## HfH(cyclo[CCHCHCHCH])(NH)Cl adsorbed on Hf/N-terminated HfN(100)
rev-vdW-DF2 results
Hf-C bond length within the adsorbate: 2.30 Å
longest C-C bond length within the adsorbate: 1.46 Å
Hf-Cl bond length within the adsorbate: 2.60 Å
Hf-H bond length within the adsorbate: 2.12 Å
Hf-N bond length within the adsorbate: 2.00 Å